* tetragonal Al2InNP2 (100) surface [I-4m2], 5.6 Å film: TASK ionization energy 4.6 eV